Calculated properties

Calculations on monoclinic IrSbP in P21/c, No. 14 ((001) plane strained biaxially by +3%) with DD-RSH-CAM+SOC yield a calculated min. direct gap of 0.971 eV.
Calculations on monoclinic Rh4IrPtCu6 in Cm, No. 8 with PBEsol yield an average DOS within approximately ±0.4 eV of the Fermi level of 1.103 states/eV per atom, a Hill-averaged shear modulus GH of 84.28 GPa, a Hill-averaged Young's modulus of 225.0 GPa, a largest normal-mode wavenumber at the simulation cell's Brillouin-zone center of 260.9 1/cm, a polycrystalline Poisson's ratio ν (Hill average) of 0.335 and a vL (polycrystal) of 5.148 km s⁻¹.
With HSEsol+SOC, we obtain for orthorhombic Ba2Mn2FeCoP4 in C222, No. 21 (at p = 3 GPa) a calculated band-gap energy of 0.0 eV.
With PBEsol, we obtain for monoclinic Nb4Ta3TiSi4 in C2/m, No. 12 an atomic volume of 16 Å^3/atom.
With PET-OMAD-S (machine-learned potential), we obtain for B3P2Bi in P3m1 a K0 of 129 GPa.
With PBEsol, we obtain for GaAl2Sb3 in Cmc21 (remark: without LO-TO splitting) a top zone-centre optical mode of 319 1/cm.
With HISS+SOC, we obtain for rhombohedral Ba3Bi2 in R-3, No. 148 (remark: doubtful: the gap is so narrow that the bands may be crossed or inverted) a calculated band-gap energy of 0.1 eV.
Calculations on tetragonal ordered Cd0.75Hg0.25TlCl in I-42m, No. 121 ((001) plane strained biaxially by +1.2%) with r2SCAN yield a perpendicular strain ε⊥ along the (001) normal of -1.011 %.
Calculations on KBiS2 in P-3m1 with LDA yield a heat of formation of -0.9 eV atom⁻¹.
With PET-OMAD-S (machine-learned potential), we obtain for HfNbC in R3m (remark: without LO-TO splitting) a top zone-centre optical mode of 598 1/cm.
Calculations on orthorhombic BaScLiSSe2 in Cmcm, No. 63 (+2% equibiaxial strain in (100), other strain components zero) with HSE06 yield a calculated min. direct gap of 2.438 eV, a strain energy of 6.949 meV per atom and a mean in-plane normal stress in the tension-positive convention of 2.269 GPa.
Calculations on rhombohedral ZrTeHBr in R3m, No. 160 (fixed ZrTeHI cell) with DD-RSH-CAM yield a calculated band-gap energy of 2.4 eV.